Formula, Case, Functional, Remark, Result
RuCp2 on bare Pt(111), "adsorbed without dissociation, 0.94/nm²", r²SCAN+rVV10, "this method missed its lab check; the program warned about an electronic state; partly dissociated, with a bond stretched by over 18%", "electronic adsorption energy ΔE_ads, exothermic negative -2.27 eV"
B2H6 adsorbed at the bare (001) face of monoclinic HfO2, "adsorbed without dissociation, 0.95/nm²", r²SCAN+rVV10, "not checked against measurements; the surface is metastable, as it has a lower form; at best metastable, as a reacted form is lower in r2SCAN+rVV10; a bond of the surface opens", "electronic adsorption energy ΔE_ads, exothermic negative -0.91 eV"
F2 adsorbed on α-cristobalite SiO2(101) with 4.9 F per nm², "coverage 0.61 per nm², intact", HSE06-D3//r²SCAN+rVV10, not checked against measurements, "electronic adsorption energy ΔE_ads, exothermic negative -0.07 eV"
IrCl3 adsorbate on the Si-terminated (011) surface of IrSi (axis setting b < a < c) precovered with 19.1 Ir atoms per nm², slab area 1.57 × 10⁻¹⁴ cm² per cell, rev-vdW-DF2, this method missed its lab check on clean surfaces; the surface itself rearranges; an adsorbed state may be short-lived; it may split as it lands, adsorbate binding energy (negative = attractive) -6.12 eV
N2H4 on N(CH3)2-precovered Mo(110) (4.5 N(CH3)2/nm²), slab area 1.12 × 10⁻¹⁴ cm² per cell, rev-vdW-DF2, "this method missed its lab check on clean surfaces; the layer rearranges into a higher form than its reference, and a lower one may exist", adsorbate binding energy (negative = attractive) -0.70 eV; ΔE_ads relative to the clean surface (positive = weaker adsorption) 1.04 eV
MoO2Br2* on Mo3Si(110) (Si-terminated) with 5.9 I per nm² pre-adsorbed, slab area 1.35 × 10⁻¹⁴ cm² per cell, optB88-vdW//rev-vdW-DF2, "the same calculation in rev-vdW-DF2 missed its lab check on clean surfaces; the layer rearranges into a higher form than its reference, and a lower one may exist", adsorbate binding energy (negative = attractive) -0.65 eV
dicobalt hexacarbonyl tert-butylacetylene adsorbed on bare In0.5Ga0.5As(110), "adsorbed without dissociation, 0.51/nm²", ωB97M-V//r²SCAN+rVV10, the same calculation in r2SCAN+rVV10 missed its lab check; the alloy is an ordered stand-in, "electronic adsorption energy ΔE_ads, exothermic negative -0.97 eV"
HCOOH adsorbed on Ir(111) precovered with 7.8 Cl per nm², 1.03 nm² cell, optB88-vdW//rev-vdW-DF2, the same calculation in rev-vdW-DF2 missed its lab check on clean surfaces; the search may have missed a lower arrangement of the layer, adsorbate binding energy (negative = attractive) -0.36 eV
"GaMe3 adsorbed on AlN(10-10), with one F on each top Al and one H on each top N", "coverage 1.08 per nm², intact", ωB97M-V//r²SCAN+rVV10, not checked against measurements, "electronic adsorption energy ΔE_ads, exothermic negative -0.76 eV"
C2H6 on C-type (bixbyite) Y2O3(111) after fluorination to 3.1 bridging F per square nanometre, "adsorbed without dissociation, 0.52/nm²", ωB97M-V//r²SCAN+rVV10, not checked against measurements, "electronic adsorption energy ΔE_ads, exothermic negative -0.47 eV"
HCHO on CH3-precovered Ru(0001) (5.9 CH3/nm²), slab area 1.02 × 10⁻¹⁴ cm² per cell, rev-vdW-DF2, this method missed its lab check on clean surfaces, adsorbate binding energy (negative = attractive) -1.15 eV; ΔE_ads relative to the clean surface (positive = weaker adsorption) 0.25 eV
MgCp2 adsorbed on bare RuAl(110), "adsorbed without dissociation, 1.00/nm²", vdW-DF2, "the same calculation in r2SCAN+rVV10 missed its lab check; partly dissociated, with a bond stretched by over 18%; at best metastable, as a reacted form is lower in r2SCAN+rVV10", "electronic adsorption energy ΔE_ads, exothermic negative -1.03 eV"
acetic acid adsorbed on bare 4H-SiC(11-20), "adsorbed without dissociation, 0.93/nm²", rev-vdW-DF2//r²SCAN+rVV10, "the same calculation in r2SCAN+rVV10 missed its lab check; at best metastable, as a reacted form is lower in r2SCAN+rVV10", "electronic adsorption energy ΔE_ads, exothermic negative -2.22 eV"
CH3 adsorbed on Ni-terminated δ-Ni2Si(100) (axes b < a < c) precovered with 7.6 CH3 per nm², 1.05 nm² cell, optB88-vdW//rev-vdW-DF2, "the same calculation in rev-vdW-DF2 missed its lab check on clean surfaces; the layer rearranges into a higher form than its reference, and a lower one may exist; the search may have missed a lower arrangement of the layer", adsorbate binding energy (negative = attractive) -0.92 eV; ΔE_ads relative to the clean surface (positive = weaker adsorption) 1.18 eV
octafluorocyclobutane adsorbed on bare β-Si3N4(0001), "adsorbed without dissociation, 0.67/nm²", HSE06-D3//r²SCAN+rVV10, "not checked against measurements; the surface is metastable, as it has a lower form; at best metastable, as a reacted form is lower in r2SCAN+rVV10", "electronic adsorption energy ΔE_ads, exothermic negative -0.51 eV"
"dicobalt hexacarbonyl tert-butylacetylene adsorbed on Ge(100)-(2×1), with one Cl on each dimer atom", "adsorbed without dissociation, 0.78/nm²", ωB97M-V//r²SCAN+rVV10, not checked against measurements, "electronic adsorption energy ΔE_ads, exothermic negative -0.70 eV"
"Mo(CO)6 adsorbed on Si0.5Ge0.5(100) with OH on the Si and H on the Ge of each dimer, on alternate sides of the row", "adsorbed without dissociation, 0.82/nm²", ωB97M-V//r²SCAN+rVV10, not checked against measurements; one random arrangement of the alloy, "electronic adsorption energy ΔE_ads, exothermic negative -0.68 eV"
SiH3CH3* on NbSi2(10-12) (Si-terminated) with 5.2 I per nm² pre-adsorbed, slab area 1.53 × 10⁻¹⁴ cm² per cell, optB88-vdW//rev-vdW-DF2, the same calculation in rev-vdW-DF2 missed its lab check on clean surfaces; the surface itself rearranges; an adsorbed state may be short-lived, adsorbate binding energy (negative = attractive) -0.52 eV
Ni(acac)2 adsorbed on Ni/Si-terminated NiSi(111) precovered with 2.6 N(CH3)2 per nm², "1.54 nm² cell, acac: acetylacetonate", optB88-vdW//rev-vdW-DF2, "the same calculation in rev-vdW-DF2 missed its lab check on clean surfaces; the layer rearranges into a higher form than its reference, and a lower one may exist; an adsorbed state may be short-lived", adsorbate binding energy (negative = attractive) -1.34 eV; ΔE_ads relative to the clean surface (positive = weaker adsorption) 1.31 eV
cyclo-CH2CH2CH2CH2CH2 adsorbed on the Co/Si-terminated CoSi2(110) surface, -, optB88-vdW//rev-vdW-DF2, the same calculation in rev-vdW-DF2 missed its lab check, adsorbate binding energy (negative = attractive) -0.60 eV; ΔE_form (ref. CH4(g) and H2(g)) 2.88 eV
"C2H6 adsorbed on fluorinated bixbyite In2O3(111), with 3.4 bridging F per nm²", "coverage 0.56 per nm², intact", rev-vdW-DF2//r²SCAN+rVV10, not checked against measurements, "electronic adsorption energy ΔE_ads, exothermic negative -0.32 eV"
GeH4 on the clean wurtzite ZnO(10-10) surface, "adsorbed without dissociation, 0.75/nm²", rev-vdW-DF2//r²SCAN+rVV10, "not checked against measurements; at best metastable, as a reacted form is lower in r2SCAN+rVV10", "electronic adsorption energy ΔE_ads, exothermic negative -0.43 eV"
O3 adsorbate on GaN(0001) with H atop three out of four surface Ga atoms, "adsorbed without dissociation, 0.95/nm²", HSE06-D3//r²SCAN+rVV10, "not checked against measurements; the program warned about an electronic state; the gap nearly closes, so it's sensitive to the cell and method; the slab has an unscreened polarization field; at best metastable, as a reacted form is lower in r2SCAN+rVV10; a bond of the surface opens", "electronic adsorption energy ΔE_ads, exothermic negative -0.78 eV"
"EtOH adsorbed on diamond(111), with one H on each top C atom", "adsorbed without dissociation, 1.14/nm²", ωB97M-V//r²SCAN+rVV10, not checked against measurements, "electronic adsorption energy ΔE_ads, exothermic negative -0.28 eV"